First-principles data

We ran PBEsol on W2TbSi2C (P4/mmm, tetragonal) and found that its density is 10.71 g/cm³ and its states at Fermi level is 0.40 per eV per atom. When Pb5Sr2O12(100) (C2/m, monoclinic) is calculated with r2SCAN+rVV10, the surface energy is 0.47 J/m².